According to rev-vdW-DF2, an adlayer of atomic Cl on Co/Si-terminated CoSi(100) (1.17 nm² cell) (remark: not checked against measurements) has a mean formation energy per adsorbate (0.9 per nm², against Cl2(g)) of -2.03 eV, a mean formation energy per adsorbate (3.4 per nm², against Cl2(g)) of -2.03 eV, a mean formation energy per adsorbate (5.1 per nm², against Cl2(g)) of -2.01 eV, a mean formation energy per adsorbate (6.0 per nm², against Cl2(g)) of -1.90 eV and a mean formation energy per adsorbate (6.8 per nm², against Cl2(g)) of -1.82 eV.
According to ωB97X-D3(BJ), gaseous Mo(NtBu)2Br2 (name: dibromobis(tert-butylimido)molybdenum) has a Mo-N distance (center to ligand) of 1.702 Å, a Mo-Br distance (center to ligand) of 2.431 Å, a Br-Mo-Br angle of 120 degrees, a Br-Mo-N angle of 107 degrees and a N-Mo-N angle of 110 degrees.
According to ωB97M-V//ωB97X-D3(BJ), the gas-phase dissociation NiCl2(py) → NiCl2 + pyridine (py: pyridine) (remark: not checked against measurements) has a bond dissociation energy at 0 K of 1.38 eV.
According to HISS, interstitial H in amorphous In-Zn oxide (In:Zn = 5:1) (remark: a learned potential made the glass; not checked against measurements; some of its traps are shallow in r2SCAN, and may ionise in a larger cell) has a standard deviation over samples of the transition level (+1/-1, between each charge's most stable site) of 0.28 eV.
According to PBE0-D3(BJ)//ωB97X-D3(BJ), the dissociative attachment process e + TeOF → F⁻ + TeO in the gas phase (remark: not checked against measurements) has a thermochemical threshold energy at 0 K of 0.38 eV.
According to PBE0-D3(BJ)//ωB97X-D3(BJ), the reaction FeBr(CO)3(g) + e⁻ → Fe(CO)3⁺(g) + Br(g) + 2e⁻ (remark: not checked against measurements; a ground state's spin is unsure) has a thermochemical threshold energy at 0 K of 10.05 eV.
According to HSE06, an Al(Si)-C(Si) pair in alpha-quartz silicon(IV) oxide (charge +1, spin 1, about C1 symmetry, nucleus: O with 1 Si at 1.60 Å and 1 Al at 1.68 Å, 5.17 Å from the atom with the most spin) has an isotropic ¹⁷O hyperfine coupling a of -2.73 MHz, an axial ¹⁷O hyperfine coupling b (A∥ = a + 2b) of -6.91 MHz, a quadrupole coupling eQVzz/h of ¹⁷O of -3.58 MHz, a field-gradient asymmetry η of 0.72, a net spin on the atom (in its Voronoi cell) of 0.081 electrons and a net s spin on the atom (in its PAW sphere) of 0.001 electrons.
At the r2SCAN+rVV10//rev-vdW-DF2 level, adsorbed Al(CH3CH(CH2)CH3)F2 on the mixed Al–Ni-terminated (110) facet of NiAl (remark: the same calculation in rev-vdW-DF2 missed its lab check on binding energies) shows a harmonic free energy of adsorption at 10 Pa (200 °C) of -0.79 eV, a harmonic free energy of adsorption at 10 Pa (300 °C) of -0.50 eV and a harmonic free energy of adsorption at 10 Pa (400 °C) of -0.22 eV.
At the r2SCAN on HSE06 geometries level, the C(i) defect in monoclinic hafnium(IV) oxide (charge +1, spin 1/2, about C1 symmetry, nucleus: Hf with 7 O at 2.07 to 2.22 Å and 1 C at 2.39 Å, 2.39 Å from the atom with the most spin) shows a net spin on the atom (in its Voronoi cell) of 0.077 electrons.
According to r2SCAN+rVV10, calcium- and silicon-codoped wurtzite AlN, with 8.33% and 8.33% of cation sites occupied, respectively ((0001) film, in-plane biaxial strain -3%, a single quasi-random Al40Ca4Si4N48 configuration) (remark: not checked against measurements) has a lattice constant a of 3.047 Å and a lattice constant c of 5.130 Å.
According to HSE06, an Er-on-C substitution in 4H-SiC (P6$_{3}$mc) (on the 2a site with 4 Si neighbours at a mean 1.89 Å, with the pure elements as reservoirs) (remark: the guest's 4f shell is frozen; not checked against measurements) has a formation energy with Fermi level at valence band top (charge -1) of 13.21 eV.
At the HSE06 on r2SCAN+rVV10 geometries level, Zr-doped anatase TiO2 (1 Zr replacing Ti per 8 f.u.) (epitaxial (001) film, +2% in-plane biaxial strain, P2 symmetry) (remark: not checked against measurements) shows a calculated band gap of 3.6 eV.
According to r2SCAN+rVV10//rev-vdW-DF2, NHNH* → 2 NH* on Mo(321) (remark: not checked against measurements) has a reaction energy (each species adsorbed separately) of -2.60 eV.
According to optB88-vdW//r2SCAN+rVV10, the reaction O-H* + Ru(tmm)(CO)3 → O-Ru(CO)3(tmm·H)* (Ru(tmm)(CO)3 = tricarbonyl(trimethylenemethane)ruthenium) at a full inhibitor layer of 3-hexyne (bound by hexyne + H* → C6H11*; 2.7 per nm²), less one molecule per cell, on amorphous TiO2 with 4.1 OH per nm² (1.46 nm² cell) (remark: not checked against measurements; one patch of a glass that a learned potential made) has a transition-state energy (relative to the separated reactants) of 0.28 eV, an activation barrier (from the adsorbed state) of 1.18 eV, a shift of the transition-state energy by the inhibitor (inhibited less uninhibited surface, each at its best site) of 0.18 eV and a reaction energy (from the separated reactants to the adsorbed products) of -0.96 eV.
According to PBE0-D3(BJ)//ωB97X-D3(BJ), the gas-phase dissociative electron attachment e⁻ + SnMe2(NH2) → SnMe(NH2) + CH3⁻ (remark: not checked against measurements) has a thermochemical threshold energy at 0 K of 1.34 eV.
At the r2SCAN ΔSCF level, an O atom (neighbours Ga at 1.81 Å (which has 4 O), Zn at 2.04 Å (4 O), In at 2.13 Å (5 O)) in amorphous In-Ga-Zn oxide (In:Ga:Zn = 1:1:2) (defect-free, quenched sample 2) (remark: not checked against measurements; a learned potential made the glass) shows a core-level O 1s binding-energy shift (relative to its element's mean in the defect-free film) of -0.44 eV.
At the HSE06 level, C on O's site in a stack of monoclinic HfO2(010) between W(110) electrodes (1.4 Å from the electrode's outer plane at interface 1, at a site bonded to 1 Hf + 2 W, 9.4×10¹³ per cm²) (remark: one site in one model; the defect moves or rebonds away from this site) shows a number of Bader electrons that the electrode gains from the defect of -0.50 and a Bader charge of the C atom of -1.80 e.
At the r2SCAN+rVV10 level, F/InP(110) with 2.7 F atoms nm⁻² adsorbed on the originally clean surface (lateral cell area of 1.47 nm²) (remark: a rebuilt layer, which a real surface needn't reach; from a provisional projection) shows a mean ICOHP of the intact back bonds to P before the modification (lifted surface In bonded to 1 F of the added atoms) of -4.55 eV and a mean ICOHP of the intact back bonds to P after the modification (lifted surface In bonded to 1 F of the added atoms) of -1.70 eV.
According to HSE06 (partly with r2SCAN force constants) + T-matrix and Boltzmann transport, the Fe(Si) defect in β-trisilicon tetranitride (charge state -2, 4 unpaired electrons, free-carrier scattering neglected, defect concentration 1 × 10²⁰ cm⁻³, T = 300 K, RTA) (remark: the same calculation in r2SCAN missed its lab check on dopants that give free carriers; the defect's scattering is probably a little low; leaves out scattering by the defect's spin or reorientation; may not be converged in the phonon mesh; this method makes the pure crystal's conductivity far too high) has a phonon frequency (below which 50% of the heat is carried) of 2.6 THz and a phonon mean free path (below which 50% of the heat is carried) of 490 nm.
At the r2SCAN+rVV10 level, the reaction SnCl4(g) → SnCl3* + Cl* (dissociative adsorption) at the two atoms of the upper terrace's last dimer (bare Si and bare Si) on otherwise H-covered Si(001)-2×1 with rebonded SB steps (4.73 nm² cell) (remark: a bare dimer is flat rather than buckled in some state) shows a zero-point correction to the reaction energy (from the separated reactants to the product) of 0.03 eV.
According to B3LYP-D4/C-PCM with 12 explicit outer waters, [Ge(C4H4O6)(OH)3(H2O)]- (solvent: water) (octahedral, singlet, ligand bound by 1 alcohol O and 1 carboxyl O, protonated at alcohol O and carboxyl O; ligand, in any protonation state: L-tartrate) has a mean bond length from Ge to the ligand's alcohol O of 1.891 Å, a mean bond length from Ge to the ligand's carboxyl O of 1.963 Å, a mean bond length from Ge to hydroxide of 1.870 Å, a mean bond length from Ge to water of 2.011 Å, a number of hydrogen bonds donated to the outer waters of 3 and a number of hydrogen bonds accepted from the outer waters of 6.
According to PBEsol, Y-doped zinc-blende AlN (33.3% of cations replaced) (no applied stress, one SQS realization with cell contents Al32Y16N48) (remark: the same calculation in HSE06 missed its lab check) has a calculated band gap (counting any defect levels) of 2.5 eV.
According to HSE06 on r2SCAN+rVV10 geometries, a slab model of the tetragonal Hf0.5Zr0.5O2 (112) surface (P42/nmc, free-standing, 8 cation layers) (Miller indices referred to a 3.6 × 3.6 × 5.2 Å cell, alternating Hf and Zr planes, 1 HF adsorbed per 37 Å² cell on each surface) (remark: not checked against measurements; it may have no barrier to the lower form; sensitive to the arrangement of H; only metastable; the k-mesh can miss a band edge) has an ionisation energy (face with the higher vacuum level) of 9.14 eV, an ionisation energy (face with the lower vacuum level) of 9.02 eV, an electron affinity (face with the higher vacuum level) of 3.52 eV, an electron affinity (face with the lower vacuum level) of 3.40 eV and a calculated band gap (counting any surface states) of 5.6 eV.
At the r2SCAN ΔSCF level, an O atom (neighbours Ga at 1.85 Å (which has 4 O), Ga at 1.92 Å (4 O), Ga at 1.99 Å (4 O); 2.22 Å from the defect) at an O vacancy (charge +2; the missing O was bonded to 4 Ga; nearest metals Ga at 1.9 Å, Ga at 2.1 Å, Ga at 2.2 Å, Ga at 2.4 Å and Ga at 3.6 Å) in amorphous Ga-Zn oxide (Ga:Zn = 5:1) (remark: not checked against measurements; a learned potential made the glass; without the cell's charged background, about 0.2 eV higher per unit of positive charge) shows a core-level O 1s binding-energy shift (relative to its element's mean in the defect-free film) of 0.95 eV.